First-principles data

With PBEsol, we obtain for Sn-substituted perovskite CaTiO3 (4 Sn on Ti sites per 8 formula units) (one quasi-random structure, cell and atomic positions fully optimized) (remark: not checked against measurements) a total energy relative to the perovskite end members (0.5 CaTiO3 + 0.5 CaSnO3) of 49.1 meV per formula unit.